Crystal	Space group	Theory	Remark	Period of the spin spiral, by the generalised Bloch theorem [Å]
MoFeNaO$_5$	P3m1, trigonal	LDA+U, by the generalised Bloch theorem	-	10
InFeO$_3$	R3m, rhombohedral	LDA+U, by the generalised Bloch theorem	-	10
IrCd$_3$O$_6$	R3, rhombohedral	LDA+U, by the generalised Bloch theorem	-	16
VMg$_4$O$_5$	R$\bar{3}$m, rhombohedral	LDA+U, by the generalised Bloch theorem	-	9
RuNi$_2$Mg$_2$Li$_3$O$_8$	Cmm2, orthorhombic	LDA+U, by the generalised Bloch theorem	with a gain too small to trust	10
TaTiO$_4$	I4$_1$md, tetragonal	LDA+U, by the generalised Bloch theorem	with a gain too small to trust	11